First-principles data

Ti6Ni7Al16 (Fm-3m) | r2SCAN | F_vib(50 K): 48 meV/atom | F_vib(100 K): 47 meV/atom | F_vib(200 K): 36 meV/atom | F_vib(298 K): 17 meV/atom | F_vib(600 K): -83 meV/atom | F_vib(1000 K): -274 meV/atom
InGaS2 (I4/mcm) | r2SCAN | F_vib(50 K): 33 meV/atom | F_vib(100 K): 29 meV/atom | F_vib(200 K): 8 meV/atom | F_vib(298 K): -23 meV/atom | F_vib(600 K): -161 meV/atom | F_vib(1000 K): -402 meV/atom
MnNaRb2F6 (I4/mmm) | r²SCAN+U | F_vib(50 K): 41 meV/atom | F_vib(100 K): 37 meV/atom | F_vib(200 K): 21 meV/atom | F_vib(298 K): -5 meV/atom | F_vib(600 K): -126 meV/atom | F_vib(1000 K): -346 meV/atom
ordered Ba0.5Sr0.5S (R-3m) | r²SCAN+rVV10 | F_vib(50 K): 27 meV/atom | F_vib(100 K): 22 meV/atom | F_vib(200 K): 1 meV/atom | F_vib(298 K): -31 meV/atom | F_vib(600 K): -175 meV/atom | F_vib(1000 K): -424 meV/atom
zircon-type ZrSiO4 | r2SCAN | F_vib(50 K): 89 meV/atom | F_vib(100 K): 88 meV/atom | F_vib(200 K): 83 meV/atom | F_vib(298 K): 71 meV/atom | F_vib(600 K): 4 meV/atom | F_vib(1000 K): -138 meV/atom
Co3TeO8 (R-3m) | r²SCAN+U+rVV10 | F_vib(50 K): 82 meV/atom | F_vib(100 K): 81 meV/atom | F_vib(200 K): 76 meV/atom | F_vib(298 K): 65 meV/atom | F_vib(600 K): -1 meV/atom | F_vib(1000 K): -143 meV/atom
La3BiO3 (C2/m) | r2SCAN | F_vib(50 K): 36 meV/atom | F_vib(100 K): 32 meV/atom | F_vib(200 K): 12 meV/atom | F_vib(298 K): -17 meV/atom | F_vib(600 K): -149 meV/atom | F_vib(1000 K): -382 meV/atom
Ga2Se2S (Cc) | r2SCAN | F_vib(50 K): 33 meV/atom | F_vib(100 K): 29 meV/atom | F_vib(200 K): 9 meV/atom | F_vib(298 K): -21 meV/atom | F_vib(600 K): -156 meV/atom | F_vib(1000 K): -394 meV/atom
MnRbP (P4/nmm) | r²SCAN+rVV10 | F_vib(50 K): 30 meV/atom | F_vib(100 K): 26 meV/atom | F_vib(200 K): 5 meV/atom | F_vib(298 K): -26 meV/atom | F_vib(600 K): -164 meV/atom | F_vib(1000 K): -407 meV/atom
Ga3LaBaO7 (Cmm2) | r2SCAN | F_vib(50 K): 61 meV/atom | F_vib(100 K): 59 meV/atom | F_vib(200 K): 47 meV/atom | F_vib(298 K): 27 meV/atom | F_vib(600 K): -70 meV/atom | F_vib(1000 K): -256 meV/atom
K2Te3 (potassium tritelluride) (Pnma) | r²SCAN+rVV10 | F_vib(50 K): 15 meV/atom | F_vib(100 K): 6 meV/atom | F_vib(200 K): -28 meV/atom | F_vib(298 K): -73 meV/atom | F_vib(600 K): -256 meV/atom | F_vib(1000 K): -559 meV/atom
Ba2FeRuO6 (Fm-3m) | r²SCAN+U | F_vib(50 K): 55 meV/atom | F_vib(100 K): 53 meV/atom | F_vib(200 K): 43 meV/atom | F_vib(298 K): 24 meV/atom | F_vib(600 K): -73 meV/atom | F_vib(1000 K): -259 meV/atom
Fe15Ni (Pm-3m) | r2SCAN | F_vib(50 K): 41 meV/atom | F_vib(100 K): 40 meV/atom | F_vib(200 K): 28 meV/atom | F_vib(298 K): 6 meV/atom | F_vib(600 K): -102 meV/atom | F_vib(1000 K): -305 meV/atom
ordered ZnSe0.5S0.5 (P3m1) | r2SCAN | F_vib(50 K): 33 meV/atom | F_vib(100 K): 29 meV/atom | F_vib(200 K): 11 meV/atom | F_vib(298 K): -18 meV/atom | F_vib(600 K): -149 meV/atom | F_vib(1000 K): -383 meV/atom
Ta6Mg3O11 (P-3m1) | r2SCAN | F_vib(50 K): 66 meV/atom | F_vib(100 K): 65 meV/atom | F_vib(200 K): 58 meV/atom | F_vib(298 K): 43 meV/atom | F_vib(600 K): -39 meV/atom | F_vib(1000 K): -203 meV/atom
AuBa5I5 (C2/m) | r²SCAN+rVV10 | F_vib(50 K): 9 meV/atom | F_vib(100 K): -3 meV/atom | F_vib(200 K): -43 meV/atom | F_vib(298 K): -95 meV/atom | F_vib(600 K): -301 meV/atom | F_vib(1000 K): -634 meV/atom
Mo7La7O30 (R-3) | r²SCAN+U | F_vib(50 K): 65 meV/atom | F_vib(100 K): 63 meV/atom | F_vib(200 K): 53 meV/atom | F_vib(298 K): 35 meV/atom | F_vib(600 K): -57 meV/atom | F_vib(1000 K): -234 meV/atom
EuCl3·6H2O (P2/c) | r²SCAN+rVV10 | F_vib(50 K): 190 meV/atom | F_vib(100 K): 188 meV/atom | F_vib(200 K): 179 meV/atom | F_vib(298 K): 164 meV/atom | F_vib(600 K): 92 meV/atom | F_vib(1000 K): -47 meV/atom
CaP2S6 (C2/c) | r2SCAN | F_vib(50 K): 48 meV/atom | F_vib(100 K): 45 meV/atom | F_vib(200 K): 30 meV/atom | F_vib(298 K): 5 meV/atom | F_vib(600 K): -109 meV/atom | F_vib(1000 K): -317 meV/atom
SnDyGe (Cmcm) | r2SCAN | F_vib(50 K): 21 meV/atom | F_vib(100 K): 15 meV/atom | F_vib(200 K): -11 meV/atom | F_vib(298 K): -48 meV/atom | F_vib(600 K): -207 meV/atom | F_vib(1000 K): -477 meV/atom
BaZnO2 (barium zincate) (P3121) | r2SCAN | F_vib(50 K): 45 meV/atom | F_vib(100 K): 42 meV/atom | F_vib(200 K): 26 meV/atom | F_vib(298 K): 1 meV/atom | F_vib(600 K): -116 meV/atom | F_vib(1000 K): -328 meV/atom
AlIn2P3 (I-4m2) | r2SCAN | F_vib(50 K): 44 meV/atom | F_vib(100 K): 41 meV/atom | F_vib(200 K): 26 meV/atom | F_vib(298 K): 1 meV/atom | F_vib(600 K): -114 meV/atom | F_vib(1000 K): -324 meV/atom
AmI2 (P21/c) | r²SCAN+rVV10 | F_vib(50 K): 10 meV/atom | F_vib(100 K): -1 meV/atom | F_vib(200 K): -40 meV/atom | F_vib(298 K): -91 meV/atom | F_vib(600 K): -292 meV/atom | F_vib(1000 K): -619 meV/atom
ZnCaSbF (P4/nmm) | r2SCAN | F_vib(50 K): 28 meV/atom | F_vib(100 K): 24 meV/atom | F_vib(200 K): 3 meV/atom | F_vib(298 K): -30 meV/atom | F_vib(600 K): -171 meV/atom | F_vib(1000 K): -419 meV/atom